DFT results

Crystal	Space group	System	Functional	Result	lab value
yttrium scandium nitride YSc$_{4}$N$_{5}$	R$\bar{3}$m	-	DFT-PBEsol	lattice parameter along the a axis 3.219 Å; length of lattice vector c 39.42 Å; mass density 4.771 g cm⁻³; avg. NN distance r$_{NN}$ 2.267 Å	-
CuAu-ordered GaSb$_{0.5}$As$_{0.5}$	-	+1% isotropic strain within the (001) plane	DFT-PBE	lattice parameter along the a axis 4.277 Å; length of lattice vector c 5.930 Å; mass density 5.144 g cm⁻³; avg. NN distance r$_{NN}$ 2.575 Å; shortest bond length from As to its first coordination sphere 2.547 Å; largest As–ligand distance in the first coordination shell 2.547 Å	-
zirconium tungsten molybdenum nitride ZrW$_{2}$MoN$_{4}$	P3m1	+1% [11$\bar{2}$0] uniaxial strain	DFT-r2SCAN	lattice parameter along the a axis 2.895 Å; length of lattice vector c 11.63 Å; mass density 11.94 g cm⁻³; avg. NN distance r$_{NN}$ 2.184 Å; shortest bond length from W to its first coordination sphere 2.163 Å; largest W–ligand distance in the first coordination shell 2.213 Å	-
MgFeO2	R-3m	-1.6% biaxial strain in the (0001) plane	DFT-PBEsol	lattice parameter along the a axis 2.908 Å; length of lattice vector c 15.21 Å; mass density 5.019 g cm⁻³; avg. NN distance r$_{NN}$ 2.083 Å; shortest bond length from Mg to its first coordination sphere 2.062 Å; largest Mg–ligand distance in the first coordination shell 2.062 Å	-
Pt$_{4}$TiTe$_{6}$Se$_{4}$	P3m1	-1.2% isotropic strain within the (0001) plane	rev-vdW-DF2	lattice parameter along the a axis 3.862 Å; length of lattice vector c 27.34 Å; mass density 8.978 g cm⁻³; avg. NN distance r$_{NN}$ 2.645 Å; shortest bond length from Te to its first coordination sphere 2.649 Å; largest Te–ligand distance in the first coordination shell 2.786 Å	-
dysprosium chromium zinc oxide DyCr$_{4}$Zn$_{3}$O$_{12}$	Im$\bar{3}$	-	PBE+U	lattice parameter along the a axis 7.427 Å	-
ordered TiTa$_{0.5}$Nb$_{0.5}$N$_{2}$	R3m	-0.8% isotropic strain within the (0001) plane	DFT-r2SCAN	lattice parameter along the a axis 3.018 Å; length of lattice vector c 30.60 Å; mass density 8.783 g cm⁻³; avg. NN distance r$_{NN}$ 2.138 Å; shortest bond length from Ta to its first coordination sphere 2.174 Å; largest Ta–ligand distance in the first coordination shell 2.183 Å	-
alpha-tin(II) oxide	P4/nmm	+0.8% [001] uniaxial strain	PBE+D3(BJ)	lattice parameter along the a axis 3.836 Å; length of lattice vector c 4.786 Å; mass density 6.353 g cm⁻³; avg. NN distance r$_{NN}$ 2.244 Å; shortest bond length from Sn to its first coordination sphere 2.244 Å; largest Sn–ligand distance in the first coordination shell 2.244 Å	unstrained SnO (tP4, P4/nmm): density 6.45 g/cm³; unstrained SnO (tetragonal PbO (B10) type, P4/nmm): a = 3.804, c = 4.826 Å
Ge2SbInTe5	P3m1	-	r²SCAN+rVV10	lattice parameter along the a axis 4.239 Å; length of lattice vector c 34.13 Å; mass density 6.378 g cm⁻³; avg. NN distance r$_{NN}$ 2.912 Å; shortest bond length from Sb to its first coordination sphere 2.971 Å; largest Sb–ligand distance in the first coordination shell 3.217 Å	Ge2SbInTe5 (trigonal, P-3m1): density 6.4356 g/cm³ (X-ray density from lattice parameters)
hydrophilite (calcium dichloride)	-	-	DFT-PBEsol	lattice parameter along the a axis 6.216 Å; lattice constant b 6.421 Å; length of lattice vector c 4.130 Å; mass density 2.236 g cm⁻³; avg. NN distance r$_{NN}$ 2.720 Å	a = 6.24, c = 4.2 Å (on the paper's own axes), density 2.152 g/cm³ (C35)
Ni3Fe	R-3m	-2% biaxial strain in the (0001) plane	DFT-PBEsol	lattice parameter along the a axis 2.412 Å; length of lattice vector c 24.43 Å; mass density 9.390 g cm⁻³; avg. NN distance r$_{NN}$ 2.412 Å; shortest bond length from Fe to its first coordination sphere 2.412 Å; largest Fe–ligand distance in the first coordination shell 2.465 Å	-
ordered Sn$_{0.5}$Si$_{0.5}$O$_{2}$	P2	+1% isotropic strain within the (001) plane	DFT-PBE	lattice parameter along the a axis 5.912 Å; lattice constant b 5.195 Å; length of lattice vector c 9.436 Å; mass density 3.625 g cm⁻³; avg. NN distance r$_{NN}$ 1.724 Å; shortest bond length from Si to its first coordination sphere 1.623 Å	-
potassium silver bromide KAgBr$_{2}$	P$\bar{3}$m1	-	DFT-r2SCAN	lattice parameter along the a axis 4.292 Å; length of lattice vector c 7.354 Å; mass density 4.342 g cm⁻³; avg. NN distance r$_{NN}$ 3.013 Å; shortest bond length from K to its first coordination sphere 3.254 Å; largest K–ligand distance in the first coordination shell 3.677 Å	-
silver iron titanium oxide AgFeTiO$_{4}$	Imma	-	PBE+U	lattice parameter along the a axis 6.144 Å; lattice constant b 6.326 Å; length of lattice vector c 8.828 Å	-
hafnium niobium oxide Hf$_{3}$NbO$_{8}$	Pm$\bar{3}$m	under an applied pressure of 4.5 GPa	DFT-r2SCAN	lattice parameter along the a axis 4.995 Å; mass density 10.08 g cm⁻³; avg. NN distance r$_{NN}$ 2.161 Å	-
MoTe$_{4}$Br	-	2D sheet, +1% in-plane uniaxial strain perpendicular to the shortest lattice vector	DFT-PBEsol	lattice parameter along the a axis 6.768 Å; lattice constant b 15.86 Å; avg. NN distance r$_{NN}$ 2.748 Å; out-of-plane distance between the outermost atoms 4.496 Å; shortest bond length from Te to its first coordination sphere 2.693 Å; largest Te–ligand distance in the first coordination shell 2.933 Å	-